Crystal & Symmetry & Theory & Atomisation energy per atom calculated with diffusion QMC [eV per atom] \\
\hline
CsSb2S4 & P-1 & diffusion Monte Carlo on cohesion (with LDA's fixed nodes) & 3.20 \\
BaP$_3$ & C2/m, monoclinic & diffusion Monte Carlo on cohesion (with LDA's fixed nodes) & 3.85 \\
ZrNCl & R$\bar{3}$m, rhombohedral & diffusion Monte Carlo on cohesion (with LDA's fixed nodes) & 6.197 \\
AlSiCN & Pmm2, orthorhombic & diffusion Monte Carlo on cohesion (with LDA's fixed nodes) & 5.95 \\
RbSrI3 & Cmcm & diffusion Monte Carlo on cohesion (with LDA's fixed nodes) & 3.26 \\
Ca$_2$SF$_2$ & P$\bar{3}$m1, trigonal & diffusion Monte Carlo on cohesion (with LDA's fixed nodes) & 5.13 \\
BaCa$_2$MgSi$_2$O$_8$ & P$\bar{3}$, trigonal & diffusion Monte Carlo on cohesion (with LDA's fixed nodes) & 6.04 \\
Cs$_3$Mg$_2$F$_7$ & I4/mmm, tetragonal & diffusion Monte Carlo on cohesion (with LDA's fixed nodes) & 4.38 \\